Relaxed structures from a DFT study of RuCp2 adsorbed on fluorinated α-Al2O3(0001), with 5.1 terminal F and 5.1 bridging F per nm²

They can include metastable forms and reference structures, such as a clean host or a free molecule. Learned potentials proposed many of the starting structures, and made any amorphous part.

A slab (Al56C10F28H10O70Ru), relaxed in r2SCAN+rVV10 with the first 42 atoms held:
175
Lattice="12.5758 0 0 -6.2879 10.891 0 0 0 32" pbc="T T F"
F 8.126 1.446 5.001
F 3.639 3.002 5.001
F -0.848 4.56 5
F 7.23 6.113 5.001
F 2.74 7.672 5
F -1.755 9.225 5
F 6.331 10.783 5
Al 0.031 0.167 6.603
Al 8.114 1.724 6.604
Al 3.624 3.28 6.603
Al -0.867 4.836 6.604
Al 7.217 6.391 6.604
Al 2.726 7.947 6.604
Al -1.766 9.503 6.603
F 8.436 0.029 7.319
F 3.944 1.585 7.319
F -0.547 3.14 7.318
F 7.538 4.697 7.318
F 3.046 6.253 7.318
F -1.444 7.808 7.318
F 6.639 9.364 7.318
O 11.106 0.622 7.385
O 1.325 1.072 7.357
O 6.614 2.178 7.385
O 9.409 2.628 7.357
O 2.123 3.734 7.385
O 4.918 4.184 7.357
O -2.368 5.29 7.385
O 0.427 5.74 7.357
O 5.716 6.846 7.385
O -4.065 7.295 7.357
O 1.225 8.402 7.385
O 4.02 8.852 7.357
O -3.267 9.957 7.385
O -0.472 10.407 7.357
Al 5.508 1.033 8.221
Al 1.017 2.589 8.221
Al 9.102 4.145 8.221
Al 4.61 5.701 8.221
Al 0.118 7.257 8.221
Al -4.372 8.813 8.221
Al 3.712 10.369 8.221
Al 2.665 0.47 8.539
Al 10.746 2.025 8.541
Al 6.257 3.582 8.54
Al 1.764 5.14 8.543
Al -2.724 6.696 8.542
Al 5.353 8.247 8.545
Al 0.866 9.803 8.545
O 4.285 0.118 9.457
O 6.817 0.533 9.48
O 9.612 0.898 9.469
O -0.202 1.663 9.467
O 2.321 2.081 9.489
O 5.12 2.461 9.468
O 7.885 3.221 9.468
O 10.407 3.636 9.486
O 0.628 4.009 9.466
O 3.391 4.777 9.47
O 5.915 5.193 9.486
O 8.714 5.568 9.464
O -1.1 6.333 9.465
O 1.426 6.745 9.489
O 4.217 7.121 9.475
O 6.984 7.888 9.469
O -3.068 8.31 9.489
O -0.269 8.679 9.465
O 2.493 9.444 9.472
O 5.017 9.857 9.487
O -4.761 10.236 9.467
Al 0.014 0.004 10.286
Al 8.101 1.56 10.292
Al 3.606 3.123 10.293
Al -0.882 4.68 10.291
Al 7.203 6.232 10.285
Al 2.701 7.789 10.316
Al -1.774 9.355 10.301
Al 5.38 1.04 10.811
Al 0.886 2.586 10.815
Al 8.972 4.143 10.818
Al 4.471 5.698 10.823
Al -0.014 7.253 10.834
Al -4.491 8.807 10.82
Al 3.564 10.355 10.828
O 11.148 0.507 11.628
O 3.869 1.699 11.649
O 6.666 2.083 11.633
O 9.189 2.481 11.649
O -0.633 3.244 11.64
O 2.177 3.621 11.627
O 7.459 4.806 11.642
O -2.319 5.181 11.622
O 0.203 5.588 11.648
O 5.763 6.735 11.63
O -1.529 7.924 11.635
O 1.281 8.28 11.627
O -3.218 9.849 11.641
O -0.702 10.3 11.614
O 8.346 0.134 11.664
O 1.101 0.929 11.653
O 4.7 4.044 11.657
O 2.965 6.351 11.677
O 8.296 7.149 11.654
O 3.797 8.702 11.658
O 6.566 9.47 11.65
Al 2.74 0.565 12.567
Al 10.813 2.125 12.556
Al 6.335 3.685 12.578
Al 1.82 5.223 12.594
Al -2.623 6.8 12.584
Al 5.417 8.343 12.56
Al 0.889 9.887 12.622
Al 12.46 0.004 12.874
Al 7.976 1.569 12.879
Al 3.484 3.11 12.882
Al -1.027 4.671 12.882
Al 7.088 6.229 12.868
Al 2.516 7.757 12.928
Al -1.875 9.336 12.909
O 2.377 1.969 13.735
O 10.444 3.523 13.734
F 0.573 4.056 13.738
O 5.976 5.092 13.734
O -3.02 8.198 13.738
F -0.313 8.95 13.662
O 5.086 9.743 13.732
O 6.882 0.462 13.756
F 9.539 0.986 13.822
O -0.437 1.513 13.761
F 5.047 2.568 13.814
O 7.688 3.09 13.777
O 3.175 4.607 13.782
F 8.633 5.642 13.796
O -1.32 6.172 13.77
O 1.461 6.592 13.788
F 4.13 7.224 13.841
O 6.762 7.732 13.765
O 2.276 9.292 13.77
F -4.846 10.356 13.815
O -2.229 10.864 13.772
Al 5.363 0.865 14.503
Al 0.873 2.414 14.498
Al 4.463 5.537 14.488
Al -4.525 8.673 14.478
Al 3.577 10.173 14.485
Al 8.976 3.966 14.617
Al 0.032 6.62 14.883
H -2.708 6.517 15.568
H 10.71 2.129 15.659
H 7.156 5.978 15.773
H 8.008 1.605 15.876
F 0.107 5.284 15.903
F -0.261 7.891 15.916
F 5.433 1.186 16.115
F 0.798 2.45 16.136
F 4.585 5.738 16.116
F -4.564 8.903 16.103
F 3.606 10.357 16.116
C -3.25 6.183 16.436
C 10.082 2.274 16.52
C 7.908 5.907 16.542
C 8.668 1.999 16.632
Ru 9.038 4.117 17.163
C -2.683 6.068 17.727
C 10.561 2.661 17.794
C 7.619 5.63 17.9
C 8.288 2.217 17.979
H -0.993 2.935 18.009
H -1.637 6.207 17.954
H 6.643 5.39 18.293
H 7.292 2.09 18.372
C 8.842 5.728 18.629
C 9.455 2.622 18.695
H 9.49 2.877 19.743
H 8.957 5.55 19.687

A slab (Al56C10F28H10O70Ru), relaxed in r2SCAN+rVV10 with the first 42 atoms held:
175
Lattice="12.5758 0 0 -6.2879 10.891 0 0 0 32" pbc="T T F"
F 8.126 1.446 5.001
F 3.639 3.002 5.001
F -0.848 4.56 5
F 7.23 6.113 5.001
F 2.74 7.672 5
F -1.755 9.225 5
F 6.331 10.783 5
Al 0.031 0.167 6.603
Al 8.114 1.724 6.604
Al 3.624 3.28 6.603
Al -0.867 4.836 6.604
Al 7.217 6.391 6.604
Al 2.726 7.947 6.604
Al -1.766 9.503 6.603
F 8.436 0.029 7.319
F 3.944 1.585 7.319
F -0.547 3.14 7.318
F 7.538 4.697 7.318
F 3.046 6.253 7.318
F -1.444 7.808 7.318
F 6.639 9.364 7.318
O 11.106 0.622 7.385
O 1.325 1.072 7.357
O 6.614 2.178 7.385
O 9.409 2.628 7.357
O 2.123 3.734 7.385
O 4.918 4.184 7.357
O -2.368 5.29 7.385
O 0.427 5.74 7.357
O 5.716 6.846 7.385
O -4.065 7.295 7.357
O 1.225 8.402 7.385
O 4.02 8.852 7.357
O -3.267 9.957 7.385
O -0.472 10.407 7.357
Al 5.508 1.033 8.221
Al 1.017 2.589 8.221
Al 9.102 4.145 8.221
Al 4.61 5.701 8.221
Al 0.118 7.257 8.221
Al -4.372 8.813 8.221
Al 3.712 10.369 8.221
Al 2.663 0.469 8.543
Al 10.748 2.025 8.538
Al 6.254 3.58 8.543
Al 1.767 5.138 8.54
Al -2.727 6.696 8.543
Al 5.359 8.251 8.543
Al 0.862 9.803 8.546
O 4.288 0.109 9.472
O 6.812 0.522 9.487
O 9.608 0.9 9.466
O -0.207 1.673 9.453
O 2.326 2.088 9.479
O 5.119 2.455 9.47
O 7.881 3.221 9.469
O 10.404 3.638 9.487
O 0.629 4.016 9.464
O 3.394 4.779 9.469
O 5.916 5.195 9.491
O 8.713 5.566 9.467
O -1.101 6.333 9.47
O 1.425 6.75 9.489
O 4.223 7.124 9.471
O 6.985 7.885 9.468
O -3.066 8.3 9.491
O -0.275 8.677 9.475
O 2.492 9.443 9.471
O 5.015 9.864 9.484
O -4.759 10.233 9.463
Al 0.02 0.018 10.29
Al 8.096 1.561 10.29
Al 3.608 3.119 10.295
Al -0.883 4.677 10.288
Al 7.206 6.234 10.292
Al 2.711 7.789 10.296
Al -1.789 9.346 10.317
Al 5.361 1.022 10.83
Al 0.89 2.592 10.807
Al 8.97 4.139 10.816
Al 4.481 5.701 10.82
Al -0.018 7.256 10.822
Al -4.506 8.811 10.831
Al 3.584 10.361 10.82
O 11.15 0.514 11.627
O 1.093 0.956 11.605
O 6.658 2.065 11.628
O 9.185 2.481 11.65
O -0.623 3.256 11.636
O 2.174 3.635 11.623
O -2.32 5.178 11.629
O 5.764 6.743 11.643
O 1.27 8.29 11.635
O 6.548 9.475 11.623
O -3.21 9.832 11.632
O 8.357 0.134 11.654
O 3.853 1.69 11.661
O 4.7 4.044 11.653
O 7.46 4.806 11.652
O 0.207 5.6 11.652
O 2.971 6.364 11.658
O 8.29 7.147 11.657
O -1.525 7.91 11.675
O 3.799 8.707 11.658
O -0.696 10.258 11.657
Al 2.688 0.55 12.619
Al 10.826 2.118 12.554
Al 6.323 3.68 12.571
Al 1.832 5.236 12.577
Al -2.659 6.782 12.587
Al 5.451 8.367 12.588
Al 0.92 9.901 12.575
Al 12.485 0.008 12.885
Al 7.965 1.548 12.881
Al 3.474 3.112 12.883
Al -1.002 4.664 12.876
Al 7.074 6.246 12.884
Al 2.583 7.788 12.888
Al -1.958 9.324 12.931
F -4.82 10.459 13.63
O 6.862 0.414 13.738
O 2.372 2.002 13.746
O 10.47 3.516 13.716
O 5.98 5.09 13.744
O 1.476 6.644 13.743
O 5.07 9.762 13.732
F 9.521 1.008 13.827
O -0.431 1.528 13.75
F 5.046 2.576 13.805
O 7.654 3.061 13.759
F 0.557 4.121 13.799
O 3.175 4.634 13.761
F 8.646 5.637 13.803
O -1.319 6.161 13.772
F 4.141 7.235 13.834
O 6.787 7.758 13.787
O -3.025 8.144 13.793
F -0.356 8.78 13.831
O 2.266 9.298 13.767
O -2.209 10.859 13.77
Al 5.361 0.88 14.506
Al 0.864 2.414 14.514
Al 8.97 3.944 14.473
Al 4.466 5.542 14.493
Al -0.034 7.089 14.502
Al 3.567 10.209 14.497
Al -4.465 8.391 14.82
H 7.441 6.1 15.807
F -4.294 9.69 15.832
F 5.404 1.197 16.112
F 0.808 2.718 16.119
F 8.985 4.12 16.101
F 4.502 5.772 16.117
F -0.099 7.294 16.126
F 3.572 10.399 16.123
C 7.751 6.937 16.419
H -2.621 6.529 16.823
H 5.748 7.856 16.971
C -3.537 7.014 17.123
C 6.793 7.725 17.208
H 6.656 3.527 17.629
C -3.699 7.926 18.198
C 7.517 8.355 18.25
C 6.879 4.102 18.515
Ru 7.573 6.174 18.46
H 9.052 3.691 18.83
H -2.912 8.247 18.862
H 4.924 5.08 18.974
H 7.108 9.057 18.959
C 8.152 4.188 19.154
C 5.96 4.925 19.23
C 8.022 5.07 20.268
C 6.666 5.528 20.315
H 8.807 5.347 20.955
H 6.252 6.209 21.042
